Computed values

| compound | system | method | remark | shortest bond length In-O [Å] | longest bond length In-O [Å] | bond length In-O (to the adsorbate) [Å] |
|---|---|---|---|---|---|---|
| OH-terminated bixbyite In<sub>2</sub>O<sub>3</sub>(111) with a bridging OH density of 3.4 nm⁻² | surface In atom (bonded to 5 O, and to O of the adsorbate; 1.4 Å below the adsorbate-free surface's top heavy atom) beside reacted acetylacetone (enol) (split into C5H7O2 (on In) and H (on O)), adsorbate coverage of 0.56 per nm² | r²SCAN+rVV10 | other products may be lower | 2.12 | 2.27 | 2.22 |